First-principles data

compound & space group & theory & tuned fraction of short-range exact exchange [%] & WF spread Ω for the orbital used to tune the hybrid [Å²] \\
\hline
Te$_{3}$SeO$_{8}$ & #2 & an optimally tuned hybrid (PBE-based) & 24.3 & 0.95 \\
GaSi$_{2}$P & #160 & an optimally tuned hybrid (PBE-based) & 22.9 & 4.18 \\
In3AsSe3 & Cm & an optimally tuned hybrid (PBE-based) & 33.5 & 2.21 \\
W2Si3O12 & Pbcn & an optimally tuned hybrid (PBE-based) & 29.8 & 0.95 \\
sodium tetrachlorobismuthate (NaBiCl$_{4}$) & #13 & an optimally tuned hybrid (PBE-based) & 42.0 & 1.33 \\
KNaCuAsO$_{4}$ & #82 & an optimally tuned hybrid (PBE-based) & 34.2 & 2.35 \\
SrAuO$_{2}$ & #12 & an optimally tuned hybrid (PBE-based) & 23.4 & 1.19 \\
LiZrRhSn & #216 & an optimally tuned hybrid (PBE-based) & 12.5 & 5.87 \\
ScTaO4 & P21/c & an optimally tuned hybrid (PBE-based) & 25.6 & 1.10 \\
ZrMo8O26 & P-1 & an optimally tuned hybrid (PBE-based) & 21.1 & 1.16 \\
B2AsP & I-42d & an optimally tuned hybrid (PBE-based) & 23.5 & 3.03 \\
PtHfO$_{4}$ & #65 & an optimally tuned hybrid (PBE-based) & 21.3 & 0.84 \\
MoSb$_{2}$O$_{6}$ & #2 & an optimally tuned hybrid (PBE-based) & 23.3 & 0.99 \\
CrVO4-type indium phosphate & #63 & an optimally tuned hybrid (PBE-based) & 33.0 & 0.88 \\
Tl$_{2}$ReTcSe$_{4}$ & #148 & an optimally tuned hybrid (PBE-based) & 23.3 & 3.30 \\
Ba4YBi2TaO12 & P2/m & an optimally tuned hybrid (PBE-based) & 24.5 & 1.41 \\